Compound, Symmetry, Case, Theory, Remark, Result
CH2 adsorbed on Si-terminated tetragonal WSi2(112) precovered with 4.8 CH3 per nm², -, 1.24 nm² cell, rev-vdW-DF2, this method missed its lab check on clean surfaces, formation energy w.r.t. CH4(g) + H2(g) 0.93 eV
tetragonal SrTiO3, I4/mcm, "Hg on Ti's site, net spin 1 μB at charge +1 and 0 μB at charge 0, in a metastable form at charge +1", DD-r2SCAN + one-dimensional multiphonon theory with HSE06 coupling, "one charge is never the lowest (negative U); depends on the cell's size; may include a distortion of the host itself; from an extrapolated curve; such values missed their lab check badly, and real capture can be far faster", σ_p(T = 300 K) for direct multiphonon capture of a hole at a defect of charge 0 8.5e-16 cm²